First-principles data

crystal	space group	functional	E_form [eV/atom]
Al2SiSeS4	Imm2	DFT-r2SCAN	-0.98
Ti2O2N	Pmmn	DFT-r2SCAN	-2.71
LiAlTi2N4	P2/m	DFT-r2SCAN	-1.49
MgZn2Al3Sb3Te3	P21	r²SCANh	-0.52
YTiO3	Pca2_1	r²SCAN+U	-3.54
DyHfHg2	Fm-3m	DFT-r2SCAN	-0.26
HgZnSnTe4	I-4	r²SCAN+rVV10	-0.27
Ga3AlTeSe3	P3m1	r²SCAN+D4	-0.63
Pb3CuSbSe5	P3m1	DFT-HSE06	-0.44
Ca2FeMo3O12	C2/c	r²SCAN+U	-2.36
Sc3VO6	R-3	r²SCAN+U	-3.59
ScZr2N3	P-3m1	DFT-r2SCAN	-2.04
Ni3Pt	P6_3/mmc	OFR2	-0.04
Pb8MnTi7O24	P4mm	DFT-r2SCAN	-2.43
W2TeSeS2	Amm2	r²SCAN+rVV10	-0.62
zinc-blende GeSi	F-43m	HSEsol	0.01
CaAlSi4	R-3m	DFT-r2SCAN	-0.20
YSbCl6	R-3	r²SCAN+rVV10	-1.83
Sc(C2H3O2)(OCN)F	P1	DFT-HSE06	-1.35
Sr2Cu2O5	Pnma	r²SCAN+U	-1.76
Ca5SnSi2O8I4	P1	DFT-r2SCAN	-2.66
KBiTi2O6	P4mm	DFT-r2SCAN	-2.66
LiAgSb2Se4	P21/m	DFT-r2SCAN	-0.47
BaSrMn2O6	Fm-3m	r²SCAN+U	-2.44